Calculated properties

1. C₁₈H₁₅Br₂Sb (Fdd2): r2SCAN+rVV10 2p-projected electron count per C site in the occupied bands 3.1, 5s-projected electron count per Sb site in the occupied bands 1.3, centre of gravity of the occupied Sb 5s states with respect to the top of the valence band -9.62 eV, 5p-projected electron count per Sb site in the occupied bands 2.3, 1s-projected electron count per H site in the occupied bands 0.7, centre of gravity of the occupied H 1s states with respect to the top of the valence band -5.23 eV
2. Au₂Si (Pna2₁): DFT-r2SCAN 5d-projected electron count per Au site in the occupied bands 9.6, gold 5d band centre (filled states only, Fermi level at zero) -5.08 eV, 3p-projected electron count per Si site in the occupied bands 3.0, silicon 3p band centre (filled states only, Fermi level at zero) -4.13 eV
3. Nb₅Ta₁₁ (Pm): DFT-r2SCAN 5d-projected electron count per Ta site in the occupied bands 4.0, tantalum 5d band centre (filled states only, Fermi level at zero) -1.70 eV, 4d-projected electron count per Nb site in the occupied bands 4.3, niobium 4d band centre (filled states only, Fermi level at zero) -1.68 eV
4. MgRu2Ge (Cmcm): DFT-r2SCAN 4d-projected electron count per Ru site in the occupied bands 7.6, ruthenium 4d band centre (filled states only, Fermi level at zero) -2.21 eV, 4s-projected electron count per Ge site in the occupied bands 1.4, germanium 4s band centre (filled states only, Fermi level at zero) -9.47 eV, 4p-projected electron count per Ge site in the occupied bands 2.8, germanium 4p band centre (filled states only, Fermi level at zero) -4.16 eV
5. AlTiTaO6 (P-31c): DFT-r2SCAN 2p-projected electron count per O site in the occupied bands 5.0, centre of gravity of the occupied O 2p states with respect to the top of the valence band -2.70 eV
6. Cu₄La₃Zn₄ (Immm): DFT-r2SCAN 3d-projected electron count per Zn site in the occupied bands 9.9, zinc 3d band centre (filled states only, Fermi level at zero) -7.36 eV
7. AgAlMgPd (F-43m): DFT-r2SCAN 4d-projected electron count per Pd site in the occupied bands 9.5, palladium 4d band centre (filled states only, Fermi level at zero) -3.47 eV, 4d-projected electron count per Ag site in the occupied bands 9.8, silver 4d band centre (filled states only, Fermi level at zero) -5.87 eV, 3p-projected electron count per Al site in the occupied bands 2.8, aluminum 3p band centre (filled states only, Fermi level at zero) -3.29 eV
8. CoNi3Rh3 (P63/m): DFT-r2SCAN 3d-projected electron count per Co site in the occupied bands 7.6, cobalt 3d band centre (filled states only, Fermi level at zero) -2.86 eV, 3d-projected electron count per Ni site in the occupied bands 8.7, nickel 3d band centre (filled states only, Fermi level at zero) -2.35 eV, 4d-projected electron count per Rh site in the occupied bands 8.3, rhodium 4d band centre (filled states only, Fermi level at zero) -3.06 eV
9. C12H12BIN8Pb (P-1): r2SCAN+rVV10 6s-projected electron count per Pb site in the occupied bands 1.9, centre of gravity of the occupied Pb 6s states with respect to the top of the valence band -5.99 eV, 6p-projected electron count per Pb site in the occupied bands 1.3, centre of gravity of the occupied Pb 6p states with respect to the top of the valence band -2.95 eV, 2p-projected electron count per B site in the occupied bands 1.5, centre of gravity of the occupied B 2p states with respect to the top of the valence band -7.29 eV
10. AtKO₃ (R3m): DFT-r2SCAN 3p-projected electron count per K site in the occupied bands 6.0, centre of gravity of the occupied K 3p states with respect to the top of the valence band -12.60 eV, 6p-projected electron count per At site in the occupied bands 1.9, centre of gravity of the occupied At 6p states with respect to the top of the valence band -5.60 eV, 2p-projected electron count per O site in the occupied bands 5.0, centre of gravity of the occupied O 2p states with respect to the top of the valence band -2.66 eV
11. NH4FeBr3 (P1): r2SCAN+U+rVV10 4p-projected electron count per Br site in the occupied bands 5.6, centre of gravity of the occupied Br 4p states with respect to the top of the valence band -1.80 eV
12. Br₆GeMnRb₂ (Fm-3m): r2SCAN+U+rVV10 4p-projected electron count per Rb site in the occupied bands 6.0, centre of gravity of the occupied Rb 4p states with respect to the top of the valence band -10.37 eV, 3d-projected electron count per Mn site in the occupied bands 5.2, centre of gravity of the occupied Mn 3d states with respect to the top of the valence band -3.81 eV, 4s-projected electron count per Ge site in the occupied bands 1.9, centre of gravity of the occupied Ge 4s states with respect to the top of the valence band -6.34 eV
13. Ba₂Ge₃Zn₆ (P-62m): DFT-r2SCAN 5p-projected electron count per Ba site in the occupied bands 6.0, barium 5p band centre (filled states only, Fermi level at zero) -13.65 eV, 3d-projected electron count per Zn site in the occupied bands 10, zinc 3d band centre (filled states only, Fermi level at zero) -7.54 eV, 4s-projected electron count per Ge site in the occupied bands 1.7, germanium 4s band centre (filled states only, Fermi level at zero) -8.57 eV
14. C₃H₁₂BiCl₃N₆S₃ (Cc): r2SCAN+rVV10 2p-projected electron count per N site in the occupied bands 4.0, centre of gravity of the occupied N 2p states with respect to the top of the valence band -5.96 eV, 1s-projected electron count per H site in the occupied bands 0.5, centre of gravity of the occupied H 1s states with respect to the top of the valence band -8.05 eV, 3p-projected electron count per S site in the occupied bands 4.4, centre of gravity of the occupied S 3p states with respect to the top of the valence band -1.69 eV
15. GeIn₂S (I-42d): r2SCAN+rVV10 5s-projected electron count per In site in the occupied bands 1.1, centre of gravity of the occupied In 5s states with respect to the top of the valence band -5.40 eV, 5p-projected electron count per In site in the occupied bands 1.6, 4s-projected electron count per Ge site in the occupied bands 1.3, centre of gravity of the occupied Ge 4s states with respect to the top of the valence band -8.04 eV, 4p-projected electron count per Ge site in the occupied bands 3.1
16. GaLaRhY (Amm2): DFT-r2SCAN 4d-projected electron count per Rh site in the occupied bands 8.3, rhodium 4d band centre (filled states only, Fermi level at zero) -2.56 eV, 4s-projected electron count per Ga site in the occupied bands 1.2, gallium 4s band centre (filled states only, Fermi level at zero) -6.43 eV, 4p-projected electron count per Ga site in the occupied bands 2.4, gallium 4p band centre (filled states only, Fermi level at zero) -1.79 eV
17. gadolinium dodecaboride (Fm-3m): DFT-r2SCAN 5d-projected electron count per Gd site in the occupied bands 2.0, gadolinium 5d band centre (filled states only, Fermi level at zero) -4.63 eV, 4f-projected electron count per Gd site in the occupied bands 7.1, gadolinium 4f band centre (filled states only, Fermi level at zero) -4.47 eV, 2p-projected electron count per B site in the occupied bands 2.3, boron 2p band centre (filled states only, Fermi level at zero) -4.96 eV
18. Pt12In3Ga (P4/mmm): DFT-r2SCAN 4s-projected electron count per Ga site in the occupied bands 1.3, gallium 4s band centre (filled states only, Fermi level at zero) -6.75 eV, 4p-projected electron count per Ga site in the occupied bands 2.1, gallium 4p band centre (filled states only, Fermi level at zero) -4.94 eV
19. gallium bismuthide (Cmcm): r2SCAN+rVV10 6p-projected electron count per Bi site in the occupied bands 3.0, bismuth 6p band centre (filled states only, Fermi level at zero) -2.76 eV
20. CuPdOSe (P4/nmm): DFT-r2SCAN 4p-projected electron count per Se site in the occupied bands 3.4, selenium 4p band centre (filled states only, Fermi level at zero) -5.28 eV
21. C₁₂H₈Br₂GeN₂ (C2/c): r2SCAN+rVV10 2p-projected electron count per N site in the occupied bands 3.2, centre of gravity of the occupied N 2p states with respect to the top of the valence band -5.73 eV, 1s-projected electron count per H site in the occupied bands 0.6, centre of gravity of the occupied H 1s states with respect to the top of the valence band -6.33 eV, 4s-projected electron count per Ge site in the occupied bands 1.8, centre of gravity of the occupied Ge 4s states with respect to the top of the valence band -5.57 eV
22. BaY2Ni4Ga2 (C2/m): DFT-r2SCAN 5p-projected electron count per Ba site in the occupied bands 5.9, barium 5p band centre (filled states only, Fermi level at zero) -13.55 eV, 4d-projected electron count per Y site in the occupied bands 2.1, yttrium 4d band centre (filled states only, Fermi level at zero) -2.11 eV, 3d-projected electron count per Ni site in the occupied bands 8.9, nickel 3d band centre (filled states only, Fermi level at zero) -1.83 eV
23. CeCl₈Na₂Sr (P2/m): r2SCAN+rVV10 5d-projected electron count per Ce site in the occupied bands 2.0, 4f-projected electron count per Ce site in the occupied bands 1.0, centre of gravity of the occupied Ce 4f states with respect to the top of the valence band -1.72 eV, 3p-projected electron count per Cl site in the occupied bands 5.5, centre of gravity of the occupied Cl 3p states with respect to the top of the valence band -1.70 eV
24. Ti2GaC (R-3m): DFT-r2SCAN 3d-projected electron count per Ti site in the occupied bands 2.8, titanium 3d band centre (filled states only, Fermi level at zero) -2.42 eV, 4s-projected electron count per Ga site in the occupied bands 1.2, gallium 4s band centre (filled states only, Fermi level at zero) -6.04 eV, 4p-projected electron count per Ga site in the occupied bands 2.3, gallium 4p band centre (filled states only, Fermi level at zero) -2.62 eV